According to PET-OMAD-S (machine-learned potential), the point defect Y_Lu in B1 LuSe (substitution level 1/16) has a substitution energy of -0.6 eV.

At the PW91 level, the (001) surface plane of CuAl2 [No. 71] (8.3 Å thick layer) shows a density of states within about 0.2 eV of the Fermi level of 0.272 states/eV per atom.

At the DFT (r2SCAN) level, NbMoCo6 [P-6m2] (remark: doubtful: a missing or small moment may come from starting with too little spin, or none) shows a lattice constant a of 5.084 Å and a lattice constant c of 4.076 Å.

According to HSE06@PBE, In3Ga2AlP6 [C2] has a calculated smallest direct gap of 2.006 eV.

At the DFT (PBEsol) level, the (110) surface plane of InCr2 [No. 139] (6.4 Å thick layer) shows a work function of 4.7 eV.

At the DFT (PBEsol) level, the (111) surface plane of Al3Ir [No. 221] (8.9 Å thick layer) shows a work function of 4.5 eV.

According to DFT (LDA), the point defect Va_Sb^{0} in AlGaPSb [No. 25] (relative to the pure elements, supercell of 32 atoms) (remark: doubtful: it includes the strain energy of another functional's geometry) has a formation energy of 2.8 eV.

At the DFT (PBE) level, the point defect Va_O^{0} (site 3 of 5) in GeSiO4 [No. 5] (relative to the pure elements, supercell of 36 atoms) (remark: doubtful: it includes the strain energy of another functional's geometry) shows a formation energy of 3.4 eV.

At the PET-MAD-S 1.6 (machine-learned potential) level, V substituting for Ta in alpha-Ta2C [P-3m1] (1 in 18) shows a substitution energy of 0.4 eV.

According to DFT (r2SCAN), the (010) surface plane of monoclinic KO3Cl [No. 11] (8.4 Å thick layer) has an ionization potential of 6.9 eV.

At the MACE-MPA-0 (machine-learned potential) level, the point defect Va_Al^{0} (next to 3 N) in AlGaNP [No. 156] (relative to the pure elements, supercell of 36 atoms) shows a formation energy of 3.7 eV.

At the revPBE level, the (100) surface plane of SnSi2 [No. 12] (12.3 Å thick hydrogen-passivated film) shows an electron affinity of 3.8 eV.

At the DFT (PBE) level, H substituting for O (next to 2 Fe) in Ba2FeTaO6 [P4/mmm] (16.7% H) (remark: doubtful) shows a net spin moment of the cell of 2.135 μB and a largest spin moment on one atom of 1.980 μB.

At the DFT (PBEsol) level, a neutral Li interstitial in zinc-blende GaSb [F-43m] (32-atom cell, Ga-rich) (remark: doubtful: it includes the strain energy of another functional's geometry) shows a formation energy of -0.6 eV.

At the DFT (r2SCAN) level, the point defect Se_S in niningerite (MgS) (substitution level 1/16) shows a calculated widest gap near the Fermi level of 3.358 eV and a calculated gap between filled and empty levels of 3.358 eV.

At the WC level, the point defect Va_Sn^{0} (6-fold site) in Sn2SO3 [No. 166] (simulation box of 24 atoms) shows a net spin moment of the cell of 3.998 μB and a largest spin moment on one atom of 0.504 μB.